Computed values

Fe on Ga's site in ZnInGaO4 [R3m] (ordered model, neutral, 5 unpaired electrons) was studied in DFT-r2SCAN, where its distance from Fe to O (the 3 nearest O) equals 1.93 Å, its stretching force constant between Fe and O (the 3 nearest O) equals 7.6 eV/Å², its distance from Fe to O (the 4th nearest O) equals 1.99 Å, its stretching force constant between Fe and O (the 4th nearest O) equals 4.3 eV/Å², its distance from Fe to O (the 5th nearest O) equals 2.01 Å and its stretching force constant between Fe and O (the 5th nearest O) equals 4.0 eV/Å².